With r2SCAN meta-GGA, we obtain for ZrGeO4 in P2/c a ρ_calc of 6.08 g/cm³ and a cohesive energy Ec of 6.23 eV atom⁻¹. Calculations on AgCuSb2S4 in Pmn21 with r²SCAN+rVV10 yield a ρ_calc of 5.15 g/cm³ and a cohesive energy Ec of 3.43 eV atom⁻¹. With r2SCAN meta-GGA, we obtain for orthorhombic K2CuVS4 in Fddd a ρ_calc of 2.67 g/cm³, an energy above the lowest-energy combination of other phases of 17 meV/atom and a cohesive energy Ec of 3.94 eV atom⁻¹. With r²SCAN+rVV10, we obtain for orthorhombic BaPtSb2 in Cmcm a ρ_calc of 8.59 g/cm³, an energy above the lowest-energy combination of other phases of -26 meV/atom, a cohesive energy Ec of 4.43 eV atom⁻¹ and a DOS at the Fermi level of 0.32 per eV per atom. With DFT (PBEsol), we obtain for Zr3CN2 in P-3m1 a ρ_calc of 7.16 g/cm³ and a DOS at the Fermi level of 0.31 per eV per atom. Calculations on tetragonal KNaMgTiO4 in I-4 with r2SCAN meta-GGA yield a ρ_calc of 2.83 g/cm³ and a cohesive energy Ec of 5.14 eV atom⁻¹. Calculations on HgZn2S3 in Cmc21 with r²SCAN+rVV10 yield a ρ_calc of 5.59 g/cm³, an energy above the lowest-energy combination of other phases of 17 meV/atom and a cohesive energy Ec of 2.94 eV atom⁻¹. Calculations on monoclinic Ta3Ni4P4 in Pm with r2SCAN meta-GGA yield a ρ_calc of 10.12 g/cm³, an energy above the lowest-energy combination of other phases of 6 meV/atom, a cohesive energy Ec of 5.86 eV atom⁻¹ and a DOS at the Fermi level of 0.55 per eV per atom. With r2SCAN meta-GGA, we obtain for tetragonal YbCoGa5 in P4/mmm a ρ_calc of 8.33 g/cm³, an energy above the lowest-energy combination of other phases of -15 meV/atom, a cohesive energy Ec of 3.41 eV atom⁻¹ and a DOS at the Fermi level of 0.39 per eV per atom. With r2SCAN meta-GGA, we obtain for Li2RuIn in F-43m a ρ_calc of 6.20 g/cm³, an energy above the lowest-energy combination of other phases of 233 meV/atom, a cohesive energy Ec of 3.00 eV atom⁻¹ and a DOS at the Fermi level of 0.47 per eV per atom. With r²SCAN+rVV10, we obtain for BiPdTe in P-3m1 a ρ_calc of 9.61 g/cm³, a cohesive energy Ec of 3.44 eV atom⁻¹ and a DOS at the Fermi level of 0.417 per eV per atom. As measured, BiPdTe (michenerite, P213) has a density of 10 g/cm³ (X-ray density, approximate). With DFT (PBE), we obtain for Ba4CdSn6 in P-6m2 a ρ_calc of 5.56 g/cm³, an energy above the lowest-energy combination of other phases of 40 meV/atom, a cohesive energy Ec of 3.06 eV atom⁻¹ and a DOS at the Fermi level of 0.53 per eV per atom. With r²SCAN+rVV10, we obtain for trigonal GeSbCl in P3m1 a ρ_calc of 4.14 g/cm³ and a cohesive energy Ec of 3.10 eV atom⁻¹. With r²SCAN+D4, we obtain for orthorhombic SiHBr in Pmmn a ρ_calc of 2.53 g/cm³ and an energy above the lowest-energy combination of other phases of 55 meV/atom. With r2SCAN meta-GGA, we obtain for tetragonal BaMg4B5 in P4/mmm a ρ_calc of 2.96 g/cm³, an energy above the lowest-energy combination of other phases of 42 meV/atom, a cohesive energy Ec of 4.25 eV atom⁻¹ and a DOS at the Fermi level of 0.20 per eV per atom. With DFT (PBE), we obtain for Y2MgCd2 in I4/mmm a ρ_calc of 5.53 g/cm³, an energy above the lowest-energy combination of other phases of 83 meV/atom, a cohesive energy Ec of 2.50 eV atom⁻¹ and a DOS at the Fermi level of 0.39 per eV per atom.